DFT results

- regular Si-Si bond with added 2 F near the interface of SiO2 on relaxed Si0.25Ge0.75(001), 0.7 Å deep in Si0.25Ge0.75, measured from interface 2: HSE06 hybrid DFT (remark: one site in one model) net spin magnetic moment in charge state +2 0.00 Bohr magnetons